Simulation summary

Formula  Space group  System  Functional  Remark  ΔE_overall per atom removed [eV]
ZnF2(110) facet  -  reaction Zn* + 2 F* + HBr(g) → Zn vacancy + ZnFBr(g) + HF(g) at a top Zn atom (originally bonded to 5 F), surface unit cell of 1.65 nm²  ωB97M-V//r²SCAN+rVV10  r2SCAN+rVV10 missed its lab check on which materials etch  2.99
fluorinated α-Al2O3 (0001) surface with an F coverage of 10.2 nm⁻²  -  reaction Al* + 3 F* + 3 Ga(NMe2)3(g) → Al vacancy + Al(NMe2)3(g) + 3 GaF(NMe2)2(g) at a top Al atom (originally bonded to 3 F and 3 O), reconstructed surface, 1.37 nm² cell  ωB97M-V//r²SCAN+rVV10  r2SCAN+rVV10 missed its lab check on which materials etch; the starting site has a lower form; the surface has many rebuilt forms, and lower ones may exist  5.57
fluorinated w-ZnO(10-10) (11.9 F/nm²)  -  reaction Zn* + 2 F* + en(g) → Zn vacancy + ZnF2(en)(g) (en = ethylenediamine) at a top Zn atom (originally bonded to 4 F and 1 O), surface unit cell of 1.34 nm²  RPBE//r²SCAN+rVV10  not checked against measurements; the surface is metastable, as it has a lower form  0.34
HfF4(100) + 1 HfF4 unit  -  reaction Hf* + 4 F* + Zn(C2H5)2(g) → HfF3(C2H5)(g) + ZnF(C2H5)(g) at the added Hf atom (originally bonded to 6 F), surface unit cell of 1.52 nm²  ωB97M-V//r²SCAN+rVV10  r2SCAN+rVV10 missed its lab check on which materials etch  3.20
bulk ScF3  Pm-3m  etch reaction ScF3(s) + HBr(g) → ScF2Br(g) + HF(g)  RPBE//r²SCAN+rVV10  only r2SCAN+rVV10 has a lab check's verdict  2.59
bulk Mo  Im-3m  etch reaction Mo(s) + HCOOH(g) → Mo(HCOO)(g) + 0.5 H2(g)  rev-vdW-DF2//r²SCAN+rVV10  only r2SCAN+rVV10 has a lab check's verdict  5.61
Cl-terminated m-HfO2(-111) (9.2 Cl nm⁻²)  -  reaction Hf* + 4 Cl* + 3 CH3OH(g) → Hf vacancy + HfCl(OCH3)3(g) + 3 HCl(g) at a top Hf atom (originally bonded to 4 O and 3 Cl), surface unit cell of 1.31 nm²  RPBE//r²SCAN+rVV10  r2SCAN+rVV10 missed its lab check on which materials etch; includes the strain of a crowded layer; may include a rearrangement of the surface  -1.76
β-ZrF4 (100) surface  -  reaction Zr* + 4 F* + 3 CH3OH(g) → Zr vacancy + ZrF(OCH3)3(g) + 3 HF(g) at a top Zr atom (originally bonded to 6 F), surface unit cell of 1.54 nm²  rev-vdW-DF2//r²SCAN+rVV10  r2SCAN+rVV10 missed its lab check on which materials etch  3.83
α-AlF3(01-12) with one added AlF3 unit  -  reaction Al* + 3 F* + 2 SiH4(g) → AlH2F(g) + 2 SiH3F(g) at the added Al atom (originally bonded to 5 F), 1.92 nm² cell  r²SCAN+rVV10  this method missed its lab check on which materials etch  4.67
bulk Cu  Fm-3m  etch reaction Cu(s) + 2 HCl(g) + TMEDA(g) → CuCl2(TMEDA)(g) + H2(g) (TMEDA = tetramethylethylenediamine)  RPBE//r²SCAN+rVV10  only r2SCAN+rVV10 has a lab check's verdict  0.04
SnF4(001) facet  -  reaction Sn* + 4 F* + Hacac(g) → Sn vacancy + SnF3(acac)(g) + HF(g) at a top Sn atom (originally bonded to 6 F), surface unit cell of 1.65 nm²  RPBE//r²SCAN+rVV10  r2SCAN+rVV10 missed its lab check on which materials etch  1.33
ZrF4 in its bulk form  C2/c  etch reaction ZrF4(s) + PMe3(g) → ZrF4(PMe3)(g)  ωB97M-V//r²SCAN+rVV10  only r2SCAN+rVV10 has a lab check's verdict  1.76
LiF(100) facet  -  reaction Li* + F* + 2 PMe3(g) → Li vacancy + LiF(PMe3)2(g) at a top Li atom (originally bonded to 5 F), surface unit cell of 1.18 nm²  rev-vdW-DF2//r²SCAN+rVV10  not checked against measurements  2.53
InF3 in its bulk form  R-3c  etch reaction InF3(s) + 3 C2H6(g) → In(C2H5)3(g) + 3 HF(g)  rev-vdW-DF2//r²SCAN+rVV10  only r2SCAN+rVV10 has a lab check's verdict  5.66
SrF2(111) facet  -  reaction Sr* + 2 F* + SiH4(g) → Sr vacancy + SrHF(g) + SiH3F(g) at a top Sr atom (originally bonded to 7 F), surface unit cell of 1.29 nm²  ωB97M-V//r²SCAN+rVV10  r2SCAN+rVV10 missed its lab check on which materials etch  7.90
LaF3 in its bulk form  P-3c1  etch reaction LaF3(s) + 2 CH4(g) → LaF(CH3)2(g) + 2 HF(g)  HSE06-D3(BJ)//r²SCAN+rVV10  only r2SCAN+rVV10 has a lab check's verdict  9.90
amorphous GaF3  -  reaction Ga* + 3 F* + Hhfac(g) → Ga vacancy + GaF2(hfac)(g) + HF(g) at a top Ga atom (originally bonded to 5 F), 1.39 nm² cell  ωB97M-V//r²SCAN+rVV10  r2SCAN+rVV10 missed its lab check on which materials etch; one site of one small amorphous model  2.14
bulk MnCl2  R-3m  etch reaction MnCl2(s) + CO(g) → MnCl2(CO)(g)  r²SCAN+rVV10  -  1.90
In2O3 in its bulk form  Ia-3  etch reaction 1/2 In2O3(s) + 3 HCl(g) + TMEDA(g) → InCl3(TMEDA)(g) + 1.5 H2O(g) (TMEDA = tetramethylethylenediamine)  RPBE//r²SCAN+rVV10  only r2SCAN+rVV10 has a lab check's verdict; the last uptake includes an O atom's return to its site  -2.17
amorphous AlOF  -  reaction Al* + 3 F* + HCOOH(g) → Al vacancy + AlF2(HCOO)(g) + HF(g) at a top Al atom (originally bonded to 4 F and 2 O), in a rebuilt form of the surface, 1.39 nm² cell  RPBE//r²SCAN+rVV10  r2SCAN+rVV10 missed its lab check on which materials etch; one site of one small amorphous model  2.87
CoCl2(10-14) facet  -  reaction Co* + 2 Cl* + TMEDA(g) → Co vacancy + CoCl2(TMEDA)(g) (TMEDA = tetramethylethylenediamine) at a top Co atom (originally bonded to 5 Cl), surface unit cell of 1.49 nm²  rev-vdW-DF2//r²SCAN+rVV10  not checked against measurements  0.03
CaF2(111)  -  reaction Ca* + 2 F* + 2 Hhfac(g) → Ca vacancy + Ca(hfac)2(g) + 2 HF(g) at a top Ca atom (originally bonded to 7 F), 1.52 nm² cell  r²SCAN+rVV10  this method missed its lab check on which materials etch  4.86
MgCl2(10-14) facet  -  reaction Mg* + 2 Cl* + 2 CO(g) → Mg vacancy + MgCl2(CO)2(g) at a top Mg atom (originally bonded to 5 Cl), surface unit cell of 1.56 nm²  HSE06-D3(BJ)//r²SCAN+rVV10  not checked against measurements  2.61
F-terminated m-ZrO2(-111) (18.0 F nm⁻²)  -  reaction Zr* + 4 F* + Ga(NMe2)3(g) → Zr vacancy + ZrF3(NMe2)(g) + GaF(NMe2)2(g) at a top Zr atom (originally bonded to already come out onto the surface, 6.4 Å from its site, and has 6 F), reconstructed surface, 1.33 nm² cell  r²SCAN+rVV10  this method missed its lab check on which materials etch; the surface has many rebuilt forms, and lower ones may exist; the surface is metastable, as it has a lower form  2.92